Compound, Space group, System, Functional, Result
stannite Cu2GeTe4Zn, -, -, r2SCAN+rVV10, "width of the hyperbolic energy window 0.00 eV; chroma C* 5; L* colour parameter 64; a* value -4; b* value -4; total solar absorptance of a smooth, flat surface 66 %"
ScAlTeO6, P-31c, (2-1-14) surface, r2SCAN, E_surf 1.46 J/m²